PBEsol run on La3 Sc1 (space group Pm-3m) finished: ω_log = 7.8 meV, London penetration depth λL in the clean limit = 63 nm, ξ0 (clean limit) = 52 nm, superconducting gap variation over the Fermi surface = 26 %, twice the first moment of the Eliashberg function α²F(ω) = 82 meV²
PBEsol run on As1 Nb1 Si1 (space group P4/nmm) finished: ω_log = 19.9 meV, twice the first moment of the Eliashberg function α²F(ω) = 105 meV²
PBEsol run on SrAgAu4 (space group F-43m) finished: ω_log = 7.1 meV, twice the first moment of the Eliashberg function α²F(ω) = 26 meV²
PBEsol run on Na2 Sr1 Zn1 (space group P4mm) finished: ω_log = 7.3 meV, twice the first moment of the Eliashberg function α²F(ω) = 22 meV²
PBEsol run on SrPdP (space group P-6m2) finished: ω_log = 15.2 meV, London penetration depth λL in the clean limit = 48 nm, ξ0 (clean limit) = 1175 nm, twice the first moment of the Eliashberg function α²F(ω) = 167 meV²
PBEsol run on Sr1 Tl1 (space group Pm-3m) finished: ω_log = 4.9 meV, London penetration depth λL in the clean limit = 46 nm, ξ0 (clean limit) = 726 nm, twice the first moment of the Eliashberg function α²F(ω) = 29 meV²
PBEsol run on La1 Os1 (space group P63/mmc) finished: ω_log = 10.1 meV, London penetration depth λL in the clean limit = 45 nm, ξ0 (clean limit) = 3635 nm, twice the first moment of the Eliashberg function α²F(ω) = 53 meV²
PBEsol run on As1 B1 Nb2 (space group P63/mmc) finished: ω_log = 28.9 meV, twice the first moment of the Eliashberg function α²F(ω) = 502 meV², μ₀H_c(0 K) = 0 mT
PBEsol run on Ba1 Cu2 P2 (space group I4/mmm) finished: ω_log = 14.5 meV, London penetration depth λL in the clean limit = 52 nm, ξ0 (clean limit) = 475 nm, superconducting gap variation over the Fermi surface = 55 %, twice the first moment of the Eliashberg function α²F(ω) = 211 meV²
PBEsol run on Be1 La1 Si1 (space group P63/mmc) finished: ω_log = 20.3 meV, London penetration depth λL in the clean limit = 73 nm, ξ0 (clean limit) = 70 nm, superconducting gap variation over the Fermi surface = 71 %, twice the first moment of the Eliashberg function α²F(ω) = 500 meV²
PBEsol run on D019 MoRh3 (space group P63/mmc) finished: ω_log = 22.2 meV, London penetration depth λL in the clean limit = 48 nm, ξ0 (clean limit) = 622 nm, twice the first moment of the Eliashberg function α²F(ω) = 231 meV²
PBEsol run on Nb2Se (space group P4/nmm) finished: ω_log = 13.7 meV, London penetration depth λL in the clean limit = 81 nm, ξ0 (clean limit) = 81 nm, superconducting gap variation over the Fermi surface = 113 %, twice the first moment of the Eliashberg function α²F(ω) = 204 meV²